Simulation summary

We ran DFT (r2SCAN) on Co3CuAl4 (#123) and found that its lattice constant a is 2.824 Å, its lattice constant c is 11.69 Å, its density is 6.206 g/cm³ and its mean distance to the nearest neighbour is 2.459 Å.

When FrPtO2 (Cmcm) is calculated with DFT (r2SCAN), the lattice constant a is 5.556 Å, the lattice constant b is 12.35 Å, the lattice constant c is 6.079 Å, the density is 7.165 g/cm³, the mean distance to the nearest neighbour is 2.239 Å and the mean distance from Pt to its 4 nearest neighbours is 1.966 Å.